Computed values

HSE06 hybrid DFT gives Zr2CuAs2 in P63/mmc (remark: doubtful: the average over energy may be far from the value at the Fermi level itself, and can even change the other way) an average DOS within approximately ±0.4 eV of the Fermi level of 0.381 states/eV per atom. HSE06 hybrid DFT gives Ti3Hf in P63/mmc, #194 an average DOS within approximately ±0.4 eV of the Fermi level of 0.675 states/eV per atom. GFN1-xTB (tight binding) gives NbS2 in R-3m an average DOS within approximately ±0.4 eV of the Fermi level of 0.905 states/eV per atom. TPSS gives PdAg2Se in Cmcm, #63 an average DOS within approximately ±0.4 eV of the Fermi level of 0.176 states/eV per atom. r2SCAN meta-GGA gives LuGe in Cmcm an average DOS within approximately ±0.4 eV of the Fermi level of 0.405 states/eV per atom. r2SCAN meta-GGA gives VCuIn in P4/nmm, #129 an average DOS within approximately ±0.4 eV of the Fermi level of 0.507 states/eV per atom. BEEF-vdW gives SnMoO4 in I41md, #109 an average DOS within approximately ±0.4 eV of the Fermi level of 0.199 states/eV per atom, a spin polarization around the Fermi energy of 81.77 % and a max. atomic spin moment m_s of 1.740 μ_B. revTPSS predicts that Au2In2Sb in P-3m1, #164 has an average DOS within approximately ±0.4 eV of the Fermi level of 0.398 states/eV per atom. HSE06 hybrid DFT predicts that Hf2Zr2C2SeS in P-6m2, #187 (SL with (m, n) = (1, 1)) has an average DOS within approximately ±0.4 eV of the Fermi level of 0.174 states/eV per atom. AM05 gives V5Cr in Cmmm an average DOS within approximately ±0.4 eV of the Fermi level of 1.378 states/eV per atom. DFT (PBEsol) gives NbW3 in Immm, #71 an average DOS within approximately ±0.4 eV of the Fermi level of 0.417 states/eV per atom, a G_Hill of 129.2 GPa, a Young's modulus E in the Hill approximation of 336.9 GPa, a polycrystalline Poisson's ratio ν (Hill average) of 0.304, an isotropic aggregate V_P of 5.246 km/s and an aggregate shear-wave velocity V_S of 2.785 km/s. DFT (PBEsol) gives Nb2NiPt in Pmm2, #25 (SL with (m, n) = (3, 3)) an average DOS within approximately ±0.4 eV of the Fermi level of 0.897 states/eV per atom. BEEF-vdW predicts that NbTaCo3Ir in R3m, #160 has an average DOS within approximately ±0.4 eV of the Fermi level of 1.337 states/eV per atom, a spin polarization around the Fermi energy of -21.83 % and a max. atomic spin moment m_s of 0.963 μ_B. DFT (PBEsol) gives TiNbC in P3m1 (1 + 1 superlattice) an average DOS within approximately ±0.4 eV of the Fermi level of 0.786 states/eV per atom. DFT (PBEsol) predicts that Zr2Ti2Mn3Rh in P4mm, #99 (SL with (m, n) = (2, 2)) has an average DOS within approximately ±0.4 eV of the Fermi level of 0.869 states/eV per atom, a spin polarization around the Fermi energy of -29.86 % and a max. atomic spin moment m_s of 0.953 μ_B. r2SCAN meta-GGA gives ZrTiSi4 in C2/m (2 + 2 superlattice) an average DOS within approximately ±0.4 eV of the Fermi level of 0.272 states/eV per atom. SCAN gives YCu3As2 in P-3m1, #164 an average DOS within approximately ±0.4 eV of the Fermi level of 0.094 states/eV per atom. BEEF-vdW gives VCrB2 in C2/m, #12 (SL with (m, n) = (2, 2)) an average DOS within approximately ±0.4 eV of the Fermi level of 0.574 states/eV per atom. vdW-DF2 predicts that Ni2GaSnAl in P2/m, #10 (SL with (m, n) = (1, 1)) has an average DOS within approximately ±0.4 eV of the Fermi level of 0.269 states/eV per atom. DFT-LDA gives NiSnSb2 in P3m1, #156 an average DOS within approximately ±0.4 eV of the Fermi level of 0.605 states/eV per atom. AM05 gives TaTiIr2Rh2Zn2 in P-4m2, #115 (SL with (m, n) = (1, 1)) (remark: doubtful: the average over energy may be far from the value at the Fermi level itself, and can even change the other way) an average DOS within approximately ±0.4 eV of the Fermi level of 0.315 states/eV per atom. r2SCAN-L predicts that WIr2Pt2 in P4/m, #83 (SL with (m, n) = (1, 1)) has an average DOS within approximately ±0.4 eV of the Fermi level of 0.995 states/eV per atom. r2SCAN meta-GGA predicts that NiAl2 in Fm-3m, #225 has an average DOS within approximately ±0.4 eV of the Fermi level of 0.417 states/eV per atom, a G_Hill of 58.52 GPa, a Young's modulus E in the Hill approximation of 151.4 GPa, a c11 of 203.1 GPa, a c12 of 82.20 GPa and a c44 of 57.27 GPa. DFT-LDA predicts that ZrTl3Cd3 in R-3m, #166 (SL with (m, n) = (1, 1)) has an average DOS within approximately ±0.4 eV of the Fermi level of 0.378 states/eV per atom.